H interstitial near the amorphous HfO2/amorphous In3GaZn2O8 interface, site in a-In3GaZn2O8 at 6.3 Å from interface no. 1, bound to 1 O in the +1 state and to 2 In in the -1 state by hybrid DFT (HSE06) (remark: one site in one model; its depth differs with its charge) → net spin moment of the cell at charge -1 0.00 μB, d_min of the H atom (bond to In, q = -1) 1.759 Å, IAO charge of the H atom, charge state -1 -0.20 e
GaN(0001), with OH on three in four of the top Ga atoms and H2O on the rest, after replacing 5.7 OH per nm² by F, 1.05 nm² cell by r2SCAN+rVV10 (remark: the polar slab has an unscreened field; the starting surface has a lower form) → shift of the vacuum level from the unmodified surface, relative to the potential deep in the slab 1.05 eV
amorphous In-Zn oxide (In:Zn = 1:1), In atom (bonded to 5 O; 3.93 Å from the defect) at interstitial H (charge +1; as a hydroxyl; nearest metals Zn at 2.4 Å, Zn at 2.6 Å, In at 2.6 Å, In at 2.8 Å and In at 3.0 Å) by LAK on r2SCAN geometries (remark: such values missed their lab check, which had only other elements; a learned potential made the glass) → quadrupole coupling constant C_Q of ¹¹⁵In -412 MHz
single Fe atom on freestanding pristine monolayer 1T-PtSe2 by RPBE on r2SCAN+rVV10 geometries (remark: not checked against measurements; may not be converged) → energy barrier for passing through the monolayer from its lowest-energy site 0.91 eV
N_O defect in amorphous Ga2O3, O site with O–Ga bonds of 1.84, 1.84 and 1.91 Å before defect formation, εF at the CBM, μ = ½E(N2) and ½E(O2) by HISS (remark: a learned potential made the glass; not checked against measurements, and a related check on crystals missed; a single hole may be bound too weakly; one site in one model; may include the glass's own relaxation) → formation energy in charge state 0 4.32 eV
neutral hydrolysis of the P–O bond in PO(OH)2-OPO(OH)2 (a cluster model of phosphosilicate glass) in aqueous solution, 3 additional explicit water molecules, pure water, direct pathway without an adduct by ωB97M-V/C-PCM//B3LYP-D4 (remark: this method missed its lab check) → Δ‡G at 25 °C (greatest increase from the reactants or any preceding local minimum) 108.9 kJ mol⁻¹, log10 of the reaction rate per bond in 1/s from the Eyring equation for pure water at 25 °C -6.3
aqueous cleavage of the Si-O bond of Si(OSi(OH)3)2(OH)-OSi(OH)3 (a cluster model of SiO2) by HF, microsolvated by 3 extra waters, 1 mol/L etchant, associative route by PBE0-D3(BJ)/SMD//B3LYP-D4 (remark: this method missed its lab check; in ωB97M-V/SMD it lies below a neighboring minimum, so is no barrier from that side) → G_rel of transition state 2 (H transfer and Si–O bond rupture, 25 °C, zero at the isolated reactants) 51.8 kJ mol⁻¹
tetragonal ZrO2:Ge (P42/nmc, Ge at 6.25% of cations), polar-phase (111) in-plane lattice, ε∥ = +3%, this phase in its lowest-energy epitaxial orientation, single quasirandom Zr30Ge2O64 supercell by DFT (LDA) (remark: not checked against measurements; the tetragonal cell is distorted, and is tetragonal only on average) → mean electronic dielectric constant 5.41
aqueous cleavage of the Al-O bond of Al(OH)2(H2O)-OAl(OH)2(H2O) (a cluster model of Al2O3) by oxalic acid, 3 additional explicit waters, etchant concentration 1 mol/L, via initial coordination of the entering group to the metal by ωB97M-V/C-PCM//B3LYP-D4 (remark: this method missed its lab check; the change with temperature is unreliable; the metal has fewer neighbors than in many solids, so may react far more easily than its film; the metal may hold too few waters; ωB97M-V's barriers on metals are below measured ones; forms with a further bridge, which can be much lower, were left out) → log10 of the Eyring rate constant per bond (s⁻¹) at 80 °C and 1 M etchant 0.0
gaseous Ir(allyl)(CO)⁻, doublet, anion of: (allyl)(carbonyl)iridium by ωB97X-D3(BJ) → zero point energy (ZPE) 2.114 eV
the gas-phase dissociative ionization e⁻ + CF3CH2CF3 → CF3CH2CF2⁺ + F + 2 e⁻, parent molecule: 1,1,1,3,3,3-hexafluoropropane by ωB97M-V//ωB97X-D3(BJ) → thermodynamic energy threshold E_thr at 0 K 13.55 eV
Al(C2H5)(CH3)(ads) → Al(C2H5)(ads) + CH3(ads) on Al3Ta(110) with Al termination by RPBE//rev-vdW-DF2 (remark: the saddle has no imaginary mode on a rigid slab) → barrier height from the adsorbed reactant to the transition state 0.32 eV
gas-phase reaction CH3C(O)OH + Si(OH)(OSiH3)3 → H2O + Si(OSiH3)3(OC(O)(CH3)), second reactant: a molecular model of a lone silanol; surface modeled: silica by transition-state theory with Eckart tunneling on PBE0-D3(BJ)//ωB97X-D3(BJ) (remark: not checked against measurements) → common logarithm of the high-pressure limiting rate coefficient in cm³ molecule⁻¹ s⁻¹ at 100 °C -21.6, common logarithm of the high-pressure limiting rate coefficient in cm³ molecule⁻¹ s⁻¹ at 200 °C -20.7, common logarithm of the high-pressure limiting rate coefficient in cm³ molecule⁻¹ s⁻¹ at 300 °C -20.1, common logarithm of the high-pressure limiting rate coefficient in cm³ molecule⁻¹ s⁻¹ at 400 °C -19.6
[HfF(OH)4(H2O)]− in water, octahedral coordination, spin singlet by B3LYP-D4/C-PCM with no outer waters → bond distance d(O–H) for the H with the most positive atomic charge 0.971 Å, ZPVE 192.1 kJ mol⁻¹, CN(Hf) 6
Mo(N(CH3)2)3(NH3) adsorbed on Mo/N-terminated β-Mo2N(001) by rev-vdW-DF2 → shortest Mo_ads–Mo_surf distance 2.46 Å, smallest bond length between N of the adsorbate and Mo of the surface 2.18 Å, r_max(Mo–N), adsorbate-internal bonds 2.32 Å, r_max(C–N), adsorbate-internal bonds 1.47 Å
a-InGaZnO (In:Ga:Zn = 2:1:2), O atom (neighbours Ga at 1.85 Å (which has 4 O), Ga at 1.92 Å (5 O), Zn at 1.99 Å (4 O)), defect-free quenched configuration #3, spectral broadening 1 eV, measured ZnO peak used as the energy calibration standard by r2SCAN with a full core hole (remark: not checked against measurements; a learned potential made the glass) → O K-edge XAS peak cross-section (1st of 4 peaks) 1.12 Mb, O K-edge absorption cross section at the 2nd of 4 peaks 0.83 Mb, O K-edge XANES peak cross-section (peak 3 of 4) 0.70 Mb, O K-edge NEXAFS peak height (absolute cross section, 4th of 4 peaks) 0.38 Mb
a-InGaZnO (In:Ga:Zn = 1:1:4), O atom (bonded to 1 In and 3 Zn; 3.20 Å from the defect) at an O vacancy (charge +2; the missing O was bonded to 4 Zn; nearest metals Zn at 2.0 Å, Zn at 2.1 Å, Zn at 2.2 Å, Zn at 2.8 Å and Zn at 3.3 Å) by LAK on r2SCAN geometries (remark: such values missed their lab check; a learned potential made the glass) → C_Q (e²qQ/h) of ¹⁷O 3.83 MHz
Si2N2O in Cmc21, B on Si's site, charge +1, spin 1, about C1 symmetry, nucleus: Si with 1 O at 1.60 Å and 3 N at 1.70 to 1.82 Å, 1.82 Å from the atom with the most spin by DD-PBE0 on HSE06 geometries → site spin magnetisation (Voronoi-cell integration) -0.004 electrons
amorphous oxide of Ga and Zn in the atomic ratio 2:1, Zn atom (neighbours O at 1.82 and 1.97 Å; nearest metal Ga at 2.58 Å; 1.52 Å from the defect) with the most spin in its sphere at an O vacancy (charge +1; the missing O was bonded to 1 Ga and 2 Zn; nearest metals Zn at 1.5 Å, Ga at 2.0 Å, Zn at 2.8 Å, Ga at 3.0 Å and Zn at 3.1 Å) by HSE06 on r2SCAN geometries (remark: a learned potential made the glass; this form is never the stable one in HSE06) → s-channel spin population in the atom's projector augmented-wave sphere 0.090 electrons, atomic p spin population (PAW sphere) 0.073 electrons, d spin density integrated over the atom's PAW sphere 0.016 electrons
gaseous PdMe2, name: dimethylpalladium by binary-encounter-Bethe (BEB) theory on Hartree-Fock orbitals with an ωB97M-V threshold (remark: not checked against measurements; Hartree-Fock's electronic state may differ from DFT's) → Maxwellian EII rate coefficient at kT_e = 2 eV 4.6e-16 m³/s, Maxwellian EII rate coefficient at kT_e = 3 eV 3.1e-15 m³/s, Maxwellian EII rate coefficient at kT_e = 5 eV 1.8e-14 m³/s, Maxwellian EII rate coefficient at kT_e = 10 eV 8.7e-14 m³/s
gas-phase DEA channel TeO2(OH) + e⁻ → TeO2 + OH⁻ by ωB97M-V//ωB97X-D3(BJ) (remark: not checked against measurements) → thermodynamic energy threshold E_thr at 0 K -0.04 eV
amorphous SiO2 with 4.1 OH per nm², reaction [C2H3O2]* + AlMe3 → Me* + [C2H3O2]AlMe2 (AlMe3 = trimethylaluminium) at a full inhibitor layer of acetic acid (bound by AcOH + OH* → C2H3O2* + H2O; 3.4 per nm²), less one molecule per cell,, 1.45 nm² cell by HSE06-D3(BJ)//r2SCAN+rVV10 (remark: not checked against measurements; from a constrained structure, not a true saddle; one patch of a glass that a learned potential made; the slab has a lower form) → transition-state energy relative to the separated reactants 0.05 eV, ETS − EIS, with the adsorbed state as initial state (IS) 1.11 eV
SiH3OH adsorbate on Mo(110) by detailed balance with unit sticking on RPBE//rev-vdW-DF2 (remark: the same calculation in rev-vdW-DF2 missed its lab check on binding energies; some starts fell apart, so it may be short-lived) → common logarithm of the desorption rate coefficient k_des in s⁻¹ at 200 °C -3.3, common logarithm of the desorption rate coefficient k_des in s⁻¹ at 300 °C 0.3, common logarithm of the desorption rate coefficient k_des in s⁻¹ at 400 °C 2.7
Al (aluminium) in Fm-3m, (111) cleavage through a layer of substitutional V on Al sites, V areal density 3.63 nm⁻², i.e. 1 per 4 in-plane primitive cells, uncharged cell, interlayer spacing 2.30 Å at the cut by DFT (r2SCAN) → unrelaxed separation energy at an opening displacement of 2.2 Å 1.899 J m-2, rigid separation energy in the large-separation limit 2.124 J m-2
bare Ru(0001) substrate, ordered monolayer of the alcohol C4H10O (R-OH → RO* + ½ H2, R = butyl), 4.54 molecules/nm², 2 per cell by optB88-vdW on rev-vdW-DF2 geometries (remark: not checked against measurements; noisy by about 0.05 eV) → WF of the uncoated surface 5.32 eV
gas-phase reaction Sc(SiH3)3 → Sc(SiH3)2 + SiH3 by a collision-limit estimate on ωB97M-V//PBE0-D3(BJ) (remark: not checked against measurements) → log10(k∞,max/s⁻¹) at 200 °C -5.9, log10(k∞,max/s⁻¹) at 300 °C -1.9, log10(k∞,max/s⁻¹) at 400 °C 0.9
Al atom inserted into amorphous Al2SiO5, charge state +1, EF at midgap, averaged over the lowest-energy site of each cell by HSE06 on r2SCAN geometries (remark: not checked against measurements; a learned potential made the glass) → solution energy referenced to the isolated Al atom -3.90 eV
zinc-blende GaP in F-43m, vacancy of P next to interstitial H, in its lowest form at each charge by hybrid DFT (HSE06) (remark: not checked against measurements) → minimum eigenvalue of the elastic dipole tensor P(q = +2), electron chemical potential at the VBM (positive for a defect that expands the host) 4.7 eV, middle eigenvalue of the elastic dipole tensor, charge state +2, EF at the valence band maximum (positive for lattice expansion) 6.5 eV, largest eigenvalue of the defect force-dipole tensor at charge +2, with the Fermi level at the valence band edge (positive when the defect expands the lattice) 6.5 eV
BaCd2 in Imma, relaxed using the r2SCAN functional, a the shortest axis and c the longest by hybrid DFT (HSE06) → Fermi velocity averaged over the Fermi surface 5.57 ×10⁵ m/s
H2O adsorbed on hydroxylated bixbyite In2O3(111), with 3.4 bridging OH per nm², coverage 0.56 per nm², intact by r2SCAN+rVV10 in VASP (remark: not checked against measurements) → adsorption energy (negative if bound) -1.16 eV
gas-phase reaction Hf(N(CH3)2)3Cp + HOSiH2OSiH2OH → Hf(OSiH2OSiH2OH)(N(CH3)2)2Cp + HN(CH3)2, second reactant: a molecular model of a pair of neighbouring silanols; surface modeled: silica by r2SCAN-D4//ωB97X-D3(BJ) (remark: not checked against measurements) → ΔH of reaction at 298 K -129.1 kJ mol⁻¹
clean Ge(100)-p(2×2) with buckled dimers by r2SCAN ΔSCF on r2SCAN+rVV10 geometries (remark: a 3p hole stands in for the 3d one) → EB(Ge 3d5/2) (interior site ~4 Å deep, E_vac = 0, calibrated to one experimental line) 33.80 eV